First-principles data

Crystal	Symmetry	Theory	Result	measured
Zn2NaRb7O6	P-1	r2SCAN meta-GGA	gap slope with pressure 121 meV/GPa; theoretical gap slope with log volume -3.63 eV; theoretical least direct gap slope with log volume -3.89 eV; hydrostatic bulk modulus 29.9 GPa	-
Cu6Mg6La	Immm	r2SCAN meta-GGA	absorption of a small sphere in water (400 to 700 nm) 24 μm²/μm³; absorption of a small sphere in water (700 to 1350 nm) 2.7 μm²/μm³	-
Pb5RaS6	C2/m	HSE06 hybrid DFT	theoretical band gap 1.62 eV	-
Co6ScP4	P-6m2	r2SCAN meta-GGA	net moment 0.00 μB/atom	-
C13H16N4OS	P-1	r2SCAN+rVV10	field gradient Vzz (O) 13.5 ×10²¹ V/m²; field gradient's asymmetry (O) 0.46; quadrupole coupling size (O) 8.37 MHz; highest NQR line (O) 2.42 MHz; field gradient Vzz (S) 22.5 ×10²¹ V/m²; field gradient's asymmetry (S) 0.36	-
HgS	Pmmn	r2SCAN+rVV10 shifted to the HSE06 gap	refractive index at 589 nm (along a) 3.24; refractive index at 589 nm (along b) 3.04; refractive index at 589 nm (along c) 3.15	HgS (cinnabar, P3121): refractive index 2.8522 (single crystal, at 10000 nm, along c); HgS (phase not stated): refractive index 2.9 (at 600 nm, in the basal plane)
(NH4)2MnCl4·2H2O	I-42m	r2SCAN+U+rVV10	volume 10.6 Å³/atom	-
CdInNpBr6	P-31c	r2SCAN+U	mean Bader basin volume (Cd) 17.2 Å³; mean Bader basin volume (In) 33.3 Å³; mean Bader basin volume (Np) 22.6 Å³; mean Bader basin volume (Br) 41.5 Å³	-
TaZrAs	I4/mmm	r2SCAN meta-GGA	mean Bader charge (Zr) 1.36 e; mean Bader charge (Ta) 0.38 e; mean Bader charge (As) -1.74 e	-
PuPb2CsBr8	P2/m	r2SCAN+rVV10	volume 38.4 Å³/atom	-
Y2CaSi2	P4/mbm	r2SCAN meta-GGA	nearest neighbours (Si–Si) 2.41 Å; nearest neighbours (Ca–Si) 3.03 Å; nearest neighbours (Y–Si) 3.09 Å	-
ZnAg8Sc2	C2/m	r2SCAN meta-GGA	plasma frequency 4.35 eV; rms Fermi velocity 5.72 ×10⁵ m/s; resistivity times mean free path 15.8 ×10⁻¹⁶ Ω m²; lowest plasma frequency 3.94 eV; highest plasma frequency 4.56 eV; resistivity times mean free path along best axis 14.7 ×10⁻¹⁶ Ω m²	-
CuCaGe3	P2/m	r2SCAN meta-GGA	field gradient Vzz (Ca) -0.43 ×10²¹ V/m²; field gradient's asymmetry (Ca) 0.68; quadrupole coupling size (Ca) 0.424 MHz; highest NQR line (Ca) 0.086 MHz; field gradient Vzz (Cu) -2.28 ×10²¹ V/m²; field gradient's asymmetry (Cu) 0.10	-
LaMg6Si2	P4/mmm	r2SCAN meta-GGA	mean Bader charge (La) 1.39 e; mean Bader charge (Mg) 0.56 e; mean Bader charge (Si) -2.38 e	-
GaTlK2Cl4	P2/m	r2SCAN+rVV10	electron mass (along b) 0.46 m_e; electron mass (at 2° from c) 0.48 m_e; electron mass (at 2° from the normal to the bc plane) 0.82 m_e	-
C24H28LiN8S4Sm	I-4	r2SCAN+rVV10	mean electron mass 5.50 m_e	-